{"compound": "amorphous HfO2 with 6.7 OH/nm²", "system": "reaction O-[C3H9Si]* + Hf(NO3)4 → O-Hf(NO3)3* + [C3H9Si]NO3 at a full inhibitor layer of (dimethylamino)trimethylsilane (bound by SiMe3(NMe2) + H* → SiC3H9* + C2H7N; 2.5 per nm²), less one molecule per cell,, 1.19 nm² of surface per supercell", "method": "rev-vdW-DF2//r2SCAN+rVV10", "remark": "not checked against measurements; one patch of a glass that a learned potential made", "transition-state energy (relative to the separated reactants) [eV]": 0.20, "activation barrier (from the adsorbed state) [eV]": 1.85, "reaction energy (from the separated reactants to the adsorbed products) [eV]": -0.36, "reaction energy (from the separated reactants to the separated products) [eV]": 0.04}